Simulation summary

According to PBEsol, AlGaPN (Pmm2, No. 25) has an incompressibility of 121 GPa.

According to r2SCAN, Ga4ZrLu3La2 (C222, No. 21) has an incompressibility of 65 GPa.